Computed values

Within rev-vdW-DF2, Al(CH3)2 adsorbed on Ru(10-11) (remark: this method missed its lab check; some starts fell apart, so it may be short-lived) is found to have a formation energy (against Al(s), CH4(g) and H2(g)) of -0.77 eV.